First-principles data

BEEF-vdW on rescaled rev-vdW-DF2 geometries predicts that O in place of one Si atom in the top plane of the Si-terminated hexagonal MoSi2(10-11) surface (O shifts off the site during geometry optimization) (remark: the same calculation in rev-vdW-DF2 missed its lab check on pure metals; metastable, as the impurity lies lower away from the site) has a substitution energy (O taken from gaseous H2O minus H2, Si returned to solid Si) of 0.34 eV and a segregation energy (from the like site 4.5 Å deep, negative if this site is favored) of -2.87 eV.
BEEF-vdW on rescaled rev-vdW-DF2 geometries predicts that Al in place of one Ir atom 0.7 Å below the stepped Ir(211) surface (remark: the same calculation in rev-vdW-DF2 missed its lab check on pure metals) has a substitution energy (Al taken from solid Al, Ir returned to solid Ir) of -2.01 eV and a segregation energy (from the like site 4.6 Å deep, negative if this site is favored) of -0.70 eV.
rev-vdW-DF2 predicts that Sb in place of one Si atom 2.6 Å below the Si-terminated MnP-type RhSi(011) surface (axes b < a < c) (remark: this method missed its lab check on pure metals) has a substitution energy (Sb taken from gaseous SbH3 minus 3/2 H2, Si returned to solid Si) of -0.16 eV and a segregation energy (from the like site 4.2 Å deep, negative if this site is favored) of -0.05 eV.
r2SCAN+rVV10 on rescaled rev-vdW-DF2 geometries predicts that B in place of one Cu atom 3.7 Å below the Cu(110) surface (remark: the same calculation in rev-vdW-DF2 missed its lab check on pure metals; a whole plane shifted sideways, so it may depend on the slab's size) has a substitution energy (B taken from gaseous BH3 minus 3/2 H2, Cu returned to solid Cu) of 0.78 eV.
PBEsol on r2SCAN geometries gives substitutional copper on an titanium site in a-Ti42C17N41 (mean value over the sites sampled) (remark: not checked against measurements; a learned potential made the glass) a substitution energy (against bulk Cu and bulk Ti) of 3.93 eV.
rev-vdW-DF2 gives a single nitrogen atom substituted into the ruthenium lattice 0.7 Å beneath the (10-10) face (N shifts off the site during geometry optimization) (remark: this method missed its lab check on pure metals; metastable, as the impurity lies lower away from the site) a substitution energy (N taken from gaseous NH3 minus 3/2 H2, Ru returned to solid Ru) of 1.74 eV and a segregation energy (from the like site 4.6 Å deep, negative if this site is favored) of -2.30 eV.
RPBE on rescaled rev-vdW-DF2 geometries gives S in place of one Si atom 1.9 Å below the Si-terminated PtSi(011) surface (axes b < a < c) (remark: the same calculation in rev-vdW-DF2 missed its lab check on pure metals; metastable, as a structure with a displaced host atom lies over 1 eV lower) a substitution energy (S taken from gaseous H2S minus H2, Si returned to solid Si) of 2.03 eV and a segregation energy (from the like site 5.1 Å deep, negative if this site is favored) of -0.27 eV.
r2SCAN+rVV10 on rescaled rev-vdW-DF2 geometries predicts that Ta_Si in CoSi(100) (Co/Si-terminated, site depth 3.0 Å) (remark: the same calculation in rev-vdW-DF2 missed its lab check on pure metals; the slab may have a lower magnetic state; the clean slab may be magnetic) has a substitution energy (Ta taken from solid Ta, Si returned to solid Si) of 1.38 eV.
DFT (r2SCAN) predicts that substitutional tungsten on an tantalum site in a-Ni50Ta50 (mean value over the sites sampled) (remark: not checked against measurements; a learned potential made the glass; only 2 sites gave a value) has a substitution energy (against bulk W and bulk Ta) of 0.30 eV.
BEEF-vdW on rescaled rev-vdW-DF2 geometries gives one Mg-for-Al substitution 1.1 Å deep in Al3Ti(110) with Al termination (remark: the same calculation in rev-vdW-DF2 missed its lab check on pure metals) a substitution energy (Mg taken from solid Mg, Al returned to solid Al) of 0.93 eV and a segregation energy (from the like site 4.0 Å deep, negative if this site is favored) of -0.12 eV.
r2SCAN+rVV10 on rescaled rev-vdW-DF2 geometries predicts that Ti in place of one Co atom 4.1 Å below the Al/Co-terminated CoAl(110) surface (remark: the same calculation in rev-vdW-DF2 missed its lab check on pure metals; the slab may have a lower magnetic state) has a substitution energy (Ti taken from solid Ti, Co returned to ferromagnetic solid Co) of 1.81 eV.
BEEF-vdW on rescaled rev-vdW-DF2 geometries predicts that Hf replacing one Si atom at a depth of 3.5 Å in Ni-terminated δ-Ni2Si(100) (unit cell with b < a < c) (remark: the same calculation in rev-vdW-DF2 missed its lab check on pure metals; the clean slab may be magnetic; metastable, as a structure with a displaced host atom lies lower) has a substitution energy (Hf taken from solid Hf, Si returned to solid Si) of 1.02 eV.
r2SCAN+rVV10 on rescaled rev-vdW-DF2 geometries gives Mg in place of one Al atom in the top plane of the Al-terminated γ-TiAl(110) surface (indices of the four-atom cell) (remark: the same calculation in rev-vdW-DF2 missed its lab check on pure metals; the slab may have a lower magnetic state) a substitution energy (Mg taken from solid Mg, Al returned to solid Al) of 0.24 eV and a segregation energy (from the like site 5.5 Å deep, negative if this site is favored) of -1.25 eV.
r2SCAN+rVV10 on rescaled rev-vdW-DF2 geometries predicts that substitutional P at the Al site 2.1 Å below the Al/Ni-terminated NiAl(110) surface (remark: the same calculation in rev-vdW-DF2 missed its lab check on pure metals) has a substitution energy (P taken from gaseous PH3 minus 3/2 H2, Al returned to solid Al) of 0.70 eV and a segregation energy (from the like site 4.2 Å deep, negative if this site is favored) of -0.39 eV.
r2SCAN+rVV10 on rescaled rev-vdW-DF2 geometries gives a single copper atom substituted into the rhodium lattice 5.2 Å beneath the (110) face (remark: the same calculation in rev-vdW-DF2 missed its lab check on pure metals) a substitution energy (Cu taken from solid Cu, Rh returned to solid Rh) of 0.26 eV.
rev-vdW-DF2 gives Mg in place of one Nb atom 2.2 Å below the Nb(110) surface (remark: this method missed its lab check on pure metals) a substitution energy (Mg taken from solid Mg, Nb returned to solid Nb) of 1.10 eV and a segregation energy (from the like site 4.6 Å deep, negative if this site is favored) of 0.27 eV.
BEEF-vdW on rescaled rev-vdW-DF2 geometries predicts that H in place of one Ni atom 0.5 Å below the Ni/Si-terminated NiSi(111) surface (axes b < a < c, H sits at the side of the vacancy, whose formation is included) (remark: the same calculation in rev-vdW-DF2 missed its lab check on pure metals; metastable, as the impurity lies lower away from the site) has a substitution energy (H taken from gaseous ½ H2, Ni returned to ferromagnetic solid Ni) of 1.41 eV and a segregation energy (from the like site 4.0 Å deep, negative if this site is favored) of -1.20 eV.
BEEF-vdW on rescaled rev-vdW-DF2 geometries gives W substituting for one Al atom in the outermost atomic layer of Al-terminated RuAl(100) (remark: the same calculation in rev-vdW-DF2 missed its lab check on pure metals) a substitution energy (W taken from solid W, Al returned to solid Al) of 2.40 eV and a segregation energy (from the like site 5.8 Å deep, negative if this site is favored) of 2.02 eV.
rev-vdW-DF2 gives C in place of one Al atom 2.3 Å below the Al-terminated θ-CuAl2(001) surface (C relaxes off the site) (remark: this method missed its lab check on pure metals; a whole plane shifted sideways, so it may depend on the slab's size; metastable, as a structure with a displaced host atom lies lower) a substitution energy (C taken from gaseous CH4 minus 2 H2, Al returned to solid Al) of 3.54 eV and a segregation energy (from the like site 4.7 Å deep, negative if this site is favored) of 0.04 eV.
BEEF-vdW on rescaled rev-vdW-DF2 geometries predicts that a single Br-for-Co substitution in the surface plane of CoSi2(110) with mixed Co/Si termination (Br shifts off the site during geometry optimization) (remark: the same calculation in rev-vdW-DF2 missed its lab check on pure metals) has a substitution energy (Br taken from gaseous HBr minus ½ H2, Co returned to ferromagnetic solid Co) of 0.15 eV and a segregation energy (from the like site 3.8 Å deep, negative if this site is favored) of -4.24 eV.
RPBE on rescaled rev-vdW-DF2 geometries gives O substituted for one Ta atom 0.6 Å beneath the N-terminated (10-11) surface of ε-TaN (O shifts off the site during geometry optimization) (remark: the same calculation in rev-vdW-DF2 missed its lab check on pure metals; metastable, as the impurity lies over 1 eV lower away from the site) a substitution energy (O taken from gaseous H2O minus H2, Ta returned to solid Ta) of 1.24 eV.
RPBE on rescaled rev-vdW-DF2 geometries predicts that N_Ti in TiSi(210) (Si/Ti-terminated, site depth 5.1 Å) (axes b < c < a, N relaxes off the site) (remark: the same calculation in rev-vdW-DF2 missed its lab check on pure metals) has a substitution energy (N taken from gaseous NH3 minus 3/2 H2, Ti returned to solid Ti) of 4.23 eV.
rev-vdW-DF2 predicts that H_Ir in IrAl(110) (Al/Ir-terminated, site depth 0.3 Å) (H sits at the side of the vacancy, whose formation is included) (remark: this method missed its lab check on pure metals) has a substitution energy (H taken from gaseous ½ H2, Ir returned to solid Ir) of 0.79 eV and a segregation energy (from the like site 4.4 Å deep, negative if this site is favored) of -1.10 eV.
BEEF-vdW on rescaled rev-vdW-DF2 geometries gives one O-for-Si substitution 1.5 Å deep in IrSi(011) with Si termination (axis convention b < a < c, O relaxes away from the substitutional site) (remark: the same calculation in rev-vdW-DF2 missed its lab check on pure metals; metastable, as the impurity lies lower away from the site) a substitution energy (O taken from gaseous H2O minus H2, Si returned to solid Si) of 3.37 eV and a segregation energy (from the like site 4.5 Å deep, negative if this site is favored) of -1.40 eV.
r2SCAN+rVV10 on rescaled rev-vdW-DF2 geometries gives Nb_Ti in TiSi2(111) (C54 phase, Si-terminated, site depth 1.0 Å) (lattice parameters a < b < c) (remark: the same calculation in rev-vdW-DF2 missed its lab check on pure metals; the clean surface is partly reconstructed) a substitution energy (Nb taken from solid Nb, Ti returned to solid Ti) of 0.19 eV.
RPBE on rescaled rev-vdW-DF2 geometries predicts that a single C-for-Si substitution in the surface plane of Ti5Si3(0001) with mixed Si/Ti termination (remark: the same calculation in rev-vdW-DF2 missed its lab check on pure metals) has a substitution energy (C taken from gaseous CH4 minus 2 H2, Si returned to solid Si) of 2.08 eV and a segregation energy (from the like site 5.1 Å deep, negative if this site is favored) of -1.35 eV.
r2SCAN+rVV10 on rescaled rev-vdW-DF2 geometries gives copper replacing one host atom in the outermost plane of the palladium (111) surface (remark: the same calculation in rev-vdW-DF2 missed its lab check on pure metals) a substitution energy (Cu taken from solid Cu, Pd returned to solid Pd) of -0.15 eV and a segregation energy (from the like site 4.5 Å deep, negative if this site is favored) of 0.12 eV.
BEEF-vdW on rescaled rev-vdW-DF2 geometries gives Si-terminated NiSi2(111) with one Ni atom 3.8 Å below the surface replaced by F (F shifts off the site during geometry optimization) (remark: the same calculation in rev-vdW-DF2 missed its lab check on pure metals) a substitution energy (F taken from gaseous HF minus ½ H2, Ni returned to ferromagnetic solid Ni) of 3.22 eV.
RPBE on rescaled rev-vdW-DF2 geometries predicts that a single Ga_Si defect 4.4 Å beneath the Si-terminated t-WSi2(112) surface (remark: the same calculation in rev-vdW-DF2 missed its lab check on pure metals) has a substitution energy (Ga taken from gaseous GaH3 minus 3/2 H2, Si returned to solid Si) of -0.44 eV.
BEEF-vdW on rescaled rev-vdW-DF2 geometries gives fluorine replacing one host atom in the outermost plane of the aluminum (111) surface (F shifts off the site during geometry optimization) (remark: the same calculation in rev-vdW-DF2 missed its lab check on pure metals) a substitution energy (F taken from gaseous HF minus ½ H2, Al returned to solid Al) of -1.30 eV and a segregation energy (from the like site 4.7 Å deep, negative if this site is favored) of -1.66 eV.
rev-vdW-DF2 gives substitutional Ge at the Al site 2.2 Å below the Al/Rh-terminated RhAl(110) surface (remark: this method missed its lab check on pure metals) a substitution energy (Ge taken from solid Ge, Al returned to solid Al) of 1.27 eV and a segregation energy (from the like site 4.3 Å deep, negative if this site is favored) of -0.29 eV.
BEEF-vdW on rescaled rev-vdW-DF2 geometries gives chlorine replacing one host atom in the outermost plane of the tungsten (110) surface (Cl shifts off the site during geometry optimization) (remark: the same calculation in rev-vdW-DF2 missed its lab check on pure metals) a substitution energy (Cl taken from gaseous HCl minus ½ H2, W returned to solid W) of -0.42 eV and a segregation energy (from the like site 4.4 Å deep, negative if this site is favored) of -5.68 eV.